DFT results

Pd-Ni compound Pd₅Ni in No. 155, (10-10) surface, film 6.7 angstroms in thickness / GAM (remark: doubtful: it includes the strain energy of another functional's geometry) / specific surface energy 1.4 J/m2
Ta2Co3Cu3 in Cm, (010) surface, 9.0 Å film / DFT-PBEsol / specific surface energy 2.8 J/m2
Hf-Ir-Cu-Al compound HfIrCuAl in No. 216, (110) surface, film 11.0 angstroms in thickness / DFT-r2SCAN / specific surface energy 1.8 J/m2
W5Mo3 in R32, (10-10) surface, 10.2 Å film / vdW-DF2 (remark: doubtful: it includes the strain energy of another functional's geometry) / specific surface energy 2.8 J/m2
(110)-oriented AgAsO₃ surface in No. 12, film 16.3 angstroms in thickness / DFT (LDA) / specific surface energy 0.9 J/m2
lithium vanadium fluoride (LiVF₄) in No. 65, (100) surface, film 9.6 angstroms in thickness / DFT-r2SCAN / specific surface energy 2.0 J/m2
Pt-In compound Pt₃In in No. 194, (0001) surface, film 11.5 angstroms in thickness / DFT-PBEsol / specific surface energy 1.6 J/m2
indium gallium nitride (InGa₅N₆) in No. 5, (100) surface, film 4.9 angstroms in thickness / DFT-r2SCAN / specific surface energy 2.0 J/m2